DFT results

- HfZrO4 (space group C2/m), C2/m order with 75% unlike pairs: DFT-PBEsol energy relative to the C2/m order with 25% unlike pairs -0.512 meV/atom